First-principles data

DFT-PBEsol predicts that polar orthorhombic (Pca21) HfO2 with Y on 6.25% of the cation sites and Nb on 6.25% of the cation sites (no applied stress, one quasirandom Hf28Y2Nb2O64 supercell, single-domain homogeneous reversal by way of the T phase (P4_2/nmc)) (remark: the same calculation in r2SCAN+rVV10 missed its lab check; real films switch at far lower fields) has an intrinsic coercive field for forward switching, from the steepest slope of the energy path of 16.9 MV/cm and an E_c (intrinsic, max. path slope, backward) of 16.7 MV/cm.

r2SCAN+rVV10 gives polar orthorhombic (Pca21) HfO2 with La on 12.5% of the cation sites and Ta on 12.5% of the cation sites (σ = 0, one Hf24La4Ta4O64 SQS supercell, coherent polarization reversal with polar/spacer layer exchange) (remark: this method missed its lab check; the polar phase is strongly distorted; real films switch at far lower fields) an intrinsic coercive field for forward switching, from the steepest slope of the energy path of 5.9 MV/cm and an E_c (intrinsic, max. path slope, backward) of 7.8 MV/cm.

DFT (LDA) predicts that polar orthorhombic (Pca21) ZrO2 with Sr on 3.12% of the cation sites and compensating vacancies on 1.56% of the O sites ((001) film at -2% biaxial strain, one quasi-random Zr31SrO63 cell, uniform polarization reversal with the polar and spacer layers swapping roles) (remark: the same calculation in r2SCAN+rVV10 missed its lab check; real films switch at far lower fields) has an intrinsic coercive field for forward switching, from the steepest slope of the energy path of 10.2 MV/cm and an E_c (intrinsic, max. path slope, backward) of 7.1 MV/cm.

DFT-r2SCAN predicts that polar orthorhombic (Pca21) HfO2 with In on 12.5% of the cation sites and Ta on 12.5% of the cation sites (fully relaxed, one Hf24In4Ta4O64 SQS, uniform shift-across (SA) switching path through Pbcm, O passing through the cation planes) (remark: the same calculation in r2SCAN+rVV10 missed its lab check; real films switch at far lower fields) has an intrinsic coercive field for forward switching, from the steepest slope of the energy path of 19.8 MV/cm and an E_c (intrinsic, max. path slope, backward) of 17.9 MV/cm.

DFT-PBEsol gives ZrO2 (polar orthorhombic Pca2₁) doped with Cr on 6.25% of the cation sublattice and charge-balanced by vacancies on 1.56% of O sites (σ = 0, one Zr30Cr2O63 SQS supercell, coherent polarization reversal with polar/spacer layer exchange) (remark: the same calculation in r2SCAN+rVV10 missed its lab check; real films switch at far lower fields) an intrinsic coercive field for forward switching, from the steepest slope of the energy path of 8.7 MV/cm and an E_c (intrinsic, max. path slope, backward) of 6.1 MV/cm.

DFT-PBEsol predicts that Hf0.5Zr0.5O2 (polar orthorhombic Pca2₁) doped with Yb on 6.25% of the cation sublattice and charge-balanced by vacancies on 1.56% of O sites (no applied stress, one quasirandom Hf15Zr15Yb2O63 supercell, single-domain homogeneous reversal by way of the T phase (P4_2/nmc)) (remark: the same calculation in r2SCAN+rVV10 missed its lab check; real films switch at far lower fields) has an intrinsic coercive field for forward switching, from the steepest slope of the energy path of 10.3 MV/cm and an E_c (intrinsic, max. path slope, backward) of 9.0 MV/cm.

DFT-PBEsol predicts that wurtzite AlN with In on 8.33% of the cation sites ((0001) film at -2% biaxial strain, one quasi-random Al44In4N48 cell, uniform polarization reversal through the layered hexagonal structure) (remark: the same calculation in r2SCAN+rVV10 missed its lab check; real films switch at far lower fields) has an intrinsic coercive field for forward switching, from the steepest slope of the energy path of 46.5 MV/cm and an E_c (intrinsic, max. path slope, backward) of 46.4 MV/cm.

DFT-r2SCAN gives Sc-substituted wurtzite GaN (50% cation-site substitution) (ε = +2% (biaxial), (0001) film, Ga24Sc24N48 SQS supercell, collective wurtzite-to-wurtzite inversion via the layered-hexagonal geometry) (remark: the same calculation in r2SCAN+rVV10 missed its lab check; real films switch at far lower fields) an intrinsic coercive field for forward switching, from the steepest slope of the energy path of 11.2 MV/cm and an E_c (intrinsic, max. path slope, backward) of 11.0 MV/cm.

DFT-PBEsol predicts that O-deficient orthorhombic Pca2_1 Hf0.75Zr0.25O2 with uncompensated vacancies on 1.56% of the O sites (σ = 0, one Hf24Zr8O63 SQS supercell, coherent polarization reversal with polar/spacer layer exchange) (remark: the same calculation in r2SCAN+rVV10 missed its lab check; another path to the same state is lower; real films switch at far lower fields) has an intrinsic coercive field for forward switching, from the steepest slope of the energy path of 17.3 MV/cm and an E_c (intrinsic, max. path slope, backward) of 16.4 MV/cm.

DFT-PBEsol gives polar orthorhombic (Pca21) Hf0.5Zr0.5O2 with Lu on 12.5% of the cation sites and Ta on 12.5% of the cation sites (σ = 0, one Hf12Zr12Lu4Ta4O64 SQS supercell, coherent polarization reversal with polar/spacer layer exchange) (remark: the same calculation in r2SCAN+rVV10 missed its lab check; another path to the same state is lower; real films switch at far lower fields) an intrinsic coercive field for forward switching, from the steepest slope of the energy path of 13.4 MV/cm and an E_c (intrinsic, max. path slope, backward) of 13.5 MV/cm.

DFT-PBEsol gives Mo-doped polar orthorhombic (Pca2_1) ZrO2 with Mo on 6.25% of the cation sites and compensating vacancies on 3.12% of the cation sites (σ = 0, one Zr29Mo2O64 SQS supercell, coherent polarization reversal with polar/spacer layer exchange) (remark: the same calculation in r2SCAN+rVV10 missed its lab check; the saddle didn't fully converge; another path to the same state is lower; real films switch at far lower fields) an intrinsic coercive field for forward switching, from the steepest slope of the energy path of 12.8 MV/cm and an E_c (intrinsic, max. path slope, backward) of 13.4 MV/cm.

r2SCAN+rVV10 predicts that Hf0.5Zr0.5O2 (polar orthorhombic Pca2₁) doped with Mg on 3.12% of the cation sublattice and charge-balanced by vacancies on 1.56% of O sites (film orientation (001), biaxial strain -3%, one Zr16Hf15MgO63 SQS, switching path: uniform, via tetragonal) (remark: this method missed its lab check; real films switch at far lower fields) has an intrinsic coercive field for forward switching, from the steepest slope of the energy path of 12.1 MV/cm and an E_c (intrinsic, max. path slope, backward) of 10.8 MV/cm.